First-principles data

compound & symmetry & system & method & remark & formation energy (E$_F$ = E$_g$/2) [eV] \\
\hline
Y$_4$Si$_2$O$_7$S$_3$ & No. 141 & substitutional chromium on the yttrium site (CrY), Wyckoff site 16g, x = 0.17, y = 0.42, z = 0.88, growth conditions minimizing the defect's E$_{form}$ & r²SCAN with HSE06 band edges & - & 2.23 \\
GaBiTeO$_6$ & No. 149 & substitutional nitrogen on the oxygen site (NO), optimal growth conditions for forming the defect & r²SCAN with HSE06 band edges & further charges may be stable & 3.46 \\
3C-gallium monophosphide & - & substitutional tin on the gallium site (SnGa), optimal growth conditions for forming the defect & r²SCAN with HSE06 band edges & further charges may be stable & 0.48 \\
MgCa$_2$Li$_4$Si$_2$N$_6$ & No. 12 & silicon vacancy (VSi), optimal growth conditions for forming the defect & r²SCAN with HSE06 band edges & - & 3.77 \\
Bi14O16(SeO4)5 & C2 & Sn on Bi's site, site 4c at 0.24 0 0.82, in equilibrium with the phases into which the crystal would decompose & r²SCAN with HSE06 band edges & - & 1.16 \\
ordered In$_{1.5}$Ga$_{0.5}$O$_3$ & No. 206 & hydrogen interstitial ($\mathrm{H_{i}}$), optimal growth conditions for forming the defect & r²SCAN with HSE06 band edges & - & -0.38 \\
Sc$_3$YSe$_6$ & No. 11 & substitutional bromine on the selenium site (BrSe), 2e site at (0.45, 0.25, 0.11), most favorable growth conditions for the defect & r²SCAN with HSE06 band edges & - & -0.58 \\
Sr$_2$Ge$_2$Se$_5$ & No. 14 & substitutional chlorine on the selenium site (ClSe), 4e site at (0.32, 0.51, 0.29), most favorable growth conditions for the defect & r²SCAN+rVV10 with HSE06 band edges & further charges may be stable & 0.24 \\
inverse spinel magnesium orthostannate & No. 74 & interstitial magnesium ($\mathrm{Mg_{i}}$), optimal growth conditions for forming the defect & r²SCAN with HSE06 band edges & further charges may be stable & 1.18 \\
SbAsSe$_3$ & No. 62 & antisite arsenic on the antimony sublattice (AsSb), optimal growth conditions for forming the defect & r²SCAN+rVV10 with HSE06 band edges & - & 0.06 \\
ordered ZnSe$_{0.25}$S$_{0.75}$ & No. 160 & substitutional aluminum on the zinc site (AlZn), 3a site (0, 0, 0), most favorable growth conditions for the defect & r²SCAN with HSE06 band edges & - & -0.13 \\
ceria (CeO$_{2}$) & - & iron-on-cerium substitution, optimal growth conditions for forming the defect & r²SCAN with HSE06 band edges & further charges may be stable & 3.02 \\